r²SCAN+rVV10 run on a-SiO2 (4.1 OH/nm²), reaction O-H* + Mo(C6H6)2 → O-Mo(C6H6)(C6H6·H)* at a full inhibitor layer of bis(dimethylamino)dimethylsilane (bound by SiMe2(NMe2)2 + H* → SiC4H12N* + C2H7N; 2.1 per nm²), 1.45 nm² cell (remark: not checked against measurements; one patch of a glass that a learned potential made; the slab has a lower form) finished: energy barrier with respect to the adsorbed state = 2.41 eV
HSE06-D3(BJ)//r²SCAN+rVV10 with a CCSD(T) cluster correction run on H-terminated Si(111) (one H per surface Si atom), etch step (*Si)GeCl3 + H2O(g) → *SiH + GeCl3(OH)(g) (H2O breaking the last Ge-Si back bond), 1.15 nm² cell (remark: r2SCAN+rVV10 missed its lab check on barriers) finished: reaction barrier measured from the adsorbed initial state = 2.76 eV, transition state energy E_TS referenced to the free reactants = 2.55 eV, reverse barrier from the adsorbed products = 2.30 eV